Computed values

We ran LAK on r2SCAN geometries on an O atom (bonded to 1 In, 1 Ga and 1 Zn; 3.20 Å from the defect) at interstitial H (charge +1; as a hydroxyl; nearest metals Ga at 2.5 Å, Ga at 2.5 Å, Zn at 2.6 Å, In at 2.9 Å and In at 3.2 Å) in low-density a-InGaZnO4 (ρ = 4.75 g/cm³) (remark: such values missed their lab check; a learned potential made the glass; the structure isn't a minimum in HSE06) and found that its C_Q (e²qQ/h) of ¹⁷O is 4.19 MHz.